Simulation summary

- C14 Laves phase DyOs2: r²SCAN wavelength (dip in reflectance) 480 nm, reflectance (dip in reflectance) 56 %
- Rh1 Si1 Ta1 (Pnma, #62): HSE06 calculated band gap with spin-orbit coupling 0.00 eV
- K2NiCr2Se6 (C2/m): r²SCAN distance to the next valence band of its spin 0.00 eV
- ScFe4Sn (F-43m): r²SCAN states at Fermi level with spin-orbit coupling 1.18 per eV per atom
- Ga2 Ti1 Zr1 (Pmmm, #47): r²SCAN field gradient Vzz (Zr) -2.68 ×10²¹ V/m², field gradient's asymmetry (Zr) 0.99, quadrupole coupling size (Zr) 11.4 MHz, highest NQR line (Zr) 3.02 MHz, field gradient Vzz (Ti) 2.03 ×10²¹ V/m², field gradient's asymmetry (Ti) 0.16
- K2 Pu1 Tb1 Te4 (P2/m, #10): r²SCAN+rVV10 shifted to the HSE06 gap refractive index at 589 nm (nearly perpendicular to the ab plane) 2.45, refractive index at 589 nm (at 8° from a) 2.82, refractive index at 589 nm (along b) 2.95
- Au1 Cu2 (I4/mmm, #139): r²SCAN states at the Fermi level per eV per atom of its element (Cu 3d) 0.10, states at the Fermi level per eV per atom of its element (Au 5d) 0.076
- Nb1 Ni1 Pt1 Rh1 (I-4m2, #119): r²SCAN plasma frequency 4.55 eV, rms Fermi velocity 3.65 ×10⁵ m/s, resistivity times mean free path 10.7 ×10⁻¹⁶ Ω m², lowest plasma frequency 4.42 eV, highest plasma frequency 4.80 eV, resistivity times mean free path along best axis 8.88 ×10⁻¹⁶ Ω m²
- C14H11ErN2O11 (P-1): r²SCAN+rVV10 volume 9.6 Å³/atom
- Ag6 F12 Ra1 (R-3m, #166): HSE06 calculated band gap 0.73 eV
- Ag1 Co1 Cu2 F8 (C2, #5): r²SCAN+U+rVV10 calculated least direct gap 0.73 eV
- Au4 Ca3 P2 (C2/m, #12): r²SCAN unscreened plasma energy of free electrons 3.93 eV, least unscreened plasma energy over polarisations 0.81 eV, lowest plasmon 12.70 eV, sunlight absorbed by an opaque piece 54 %, daylight through a 10 nm film 24 %, width of hyperbolic range 0.88 eV
- Ag1 Ge2 In3 Y3 (P-62m, #189): r²SCAN states at the Fermi level per eV per atom of its element (Y 4d) 0.70, states at the Fermi level per eV per atom of its element (Ag 4d) 0.10, states at the Fermi level per eV per atom of its element (In 5s) 0.075, states at the Fermi level per eV per atom of its element (In 5p) 0.22, states at the Fermi level per eV per atom of its element (Ge 4s) 0.029, states at the Fermi level per eV per atom of its element (Ge 4p) 0.27
- Pu2 Te6 Tl3 U1 (C2/m, #12): r²SCAN+rVV10 volume 35.6 Å³/atom
- Rb2Ti2Se5 (C2/c): r²SCAN+rVV10 nearest neighbours (Ti–Se) 2.39 Å, nearest neighbours (Rb–Se) 3.33 Å
- Hf5 Ni1 Sn3 (P6_3/mcm, #193): r²SCAN wavelength (dip in reflectance) 610 nm, reflectance (dip in reflectance) 45 %
- Cl2 Er1 O3 Rb1 Se1 (P2_1/c, #14): r²SCAN electron density of states mass 7.6 m_e, effective density of conduction states at 300 K 5.3e+20 per cm³, distance to the next conduction band 0.00 eV, hole mass 14 m_e, hole density of states mass 15 m_e, effective density of valence states at 300 K 1.5e+21 per cm³
- Cs2SrPbBr6 (P4/mmm): r²SCAN+rVV10 quadrupole coupling size (Sr) 6.31 MHz, highest NQR line (Sr) 1.05 MHz, field gradient Vzz (Pb) 2.59 ×10²¹ V/m², field gradient's asymmetry (Pb) 0.00
- Dy1 Rb3 Sc2 Te6 (C2/m, #12): r²SCAN+rVV10 nearest neighbours (Sc–Te) 2.97 Å, nearest neighbours (Dy–Te) 3.07 Å, nearest neighbours (Rb–Te) 3.55 Å
- O8 P2 W1 (C2/m, #12): r²SCAN+rVV10 elastic constant (C44) 73.2 GPa, elastic constant (C55) 42.7 GPa, elastic constant (C66) 25.0 GPa, elastic constant (C15) -14.6 GPa, elastic constant (C25) -23.3 GPa, elastic constant (C35) -47.5 GPa
- C10H20O4 (P-1, #2): r²SCAN+rVV10 electron density of states mass 2.1 m_e, effective density of conduction states at 300 K 7.9e+19 per cm³, distance to the next conduction band 0.41 eV, hole mass 27 m_e, hole density of states mass 16 m_e, effective density of valence states at 300 K 1.5e+21 per cm³
- Zr2AuAl (P4/mmm): r²SCAN states at the Fermi level 0.82 per eV per atom
- Mg6 Pd1 Pt5 (Cmmm, #65): r²SCAN calculated band gap 0.00 eV
- C16H12O11U (P-1): r²SCAN+rVV10 magnetic moment 0.00 μB/atom